Calculated properties

formula, symmetry, case, functional, result
rhombohedral CrNi₂O₆Ta, R3, -, PET-OMat-S (machine-learned potential), stiffness matrix element C44 107.7 GPa; Poisson's ratio from the Hill-averaged bulk and shear moduli 0.283; polycrystalline longitudinal sound velocity 6.706 km s⁻¹; polycrystalline shear wave velocity 3.689 km s⁻¹; θD from the mean sound velocity 556.2 K
hexagonal GeRu, P6/mmm, in the FeGe lattice, PET-OMat-S (machine-learned potential), stiffness matrix element C44 73.27 GPa; Poisson's ratio from the Hill-averaged bulk and shear moduli 0.415; polycrystalline longitudinal sound velocity 6.472 km s⁻¹; polycrystalline shear wave velocity 2.472 km s⁻¹; θD from the mean sound velocity 343.1 K
hexagonal BrHOSr, P6₃mc, -, SevenNet-0 (machine-learned potential), stiffness matrix element C44 8.98 GPa; Poisson's ratio from the Hill-averaged bulk and shear moduli 0.313; polycrystalline longitudinal sound velocity 3.688 km s⁻¹; polycrystalline shear wave velocity 1.925 km s⁻¹; θD from the mean sound velocity 232.5 K
hexagonal As₃Ga₄Sb, P6₃mc, -, PET-OMat-S (machine-learned potential), stiffness matrix element C44 28.44 GPa; Poisson's ratio from the Hill-averaged bulk and shear moduli 0.230; Vickers hardness (empirical model) 5.108 GPa; polycrystalline longitudinal sound velocity 4.337 km s⁻¹; polycrystalline shear wave velocity 2.569 km s⁻¹; θD from the mean sound velocity 288.4 K